Calculated properties

[binary-encounter-Bethe (BEB) theory on Hartree-Fock orbitals with an ωB97M-V threshold] gaseous SnMeEt, name: ethyl(methyl)tin (remark: this method missed its lab check): maximum of the total ionization cross section σ_ion(E) for electron collisions = 13.4 Å²
[binary-encounter-Bethe (BEB) theory on Hartree-Fock orbitals with an ωB97M-V threshold] gaseous MnEt(CO)4, name: tetracarbonyl(ethyl)manganese (remark: not checked against measurements; its ionization threshold is unsure): maximum of the total ionization cross section σ_ion(E) for electron collisions = 18.7 Å², electron energy at the ionization cross section maximum = 94 eV